DFT results

At the r²SCAN level, Zr19N20 in R-3m (face: (0 0 1)) shows a (001) surface energy (lowest-energy termination) of 0.21 J/m^2 and a work function of the most stable (001) termination of 6.64 eV.
At the r2SCAN+rVV10 level, tetragonal AgGaSe2 (silver gallium selenide) in P-4m2, no. 115 (face: (0 0 1)) shows a (001) surface energy (lowest-energy termination) of 0.49 J/m^2.
At the r²SCAN level, Rb2Nb5O8 in P4/mmm (face: (0 0 1)) shows a (001) surface energy (lowest-energy termination) of 0.00 J/m^2 and a work function of the most stable (001) termination of 1.15 eV.
At the r²SCAN level, Lu7Zr8N16 in R-3m (face: (0 0 1)) shows a (001) surface energy (lowest-energy termination) of 0.48 J/m^2 and a work function of the most stable (001) termination of 6.43 eV.
According to r2SCAN+rVV10, trigonal Ba5Sb4Te3 in P-3m1, no. 164 (face: (0 0 1)) has a (001) surface energy (lowest-energy termination) of 0.73 J/m^2 and a work function of the most stable (001) termination of 4.98 eV.
At the r²SCAN level, trigonal K2Sc6Se6S3 in P-31m, no. 162 (face: (0 0 1)) shows a (001) surface energy (lowest-energy termination) of 0.30 J/m^2.
At the r²SCAN level, rhombohedral TiTaC2 (titanium tantalum carbide) in R-3m, no. 166 (face: (0 0 1)) shows a (001) surface energy (lowest-energy termination) of 3.20 J/m^2 and a work function of the most stable (001) termination of 4.56 eV.
At the r²SCAN level, Ra2Pa2O7 in Fd-3m (face: (0 0 1)) shows a (001) surface energy (lowest-energy termination) of 0.74 J/m^2.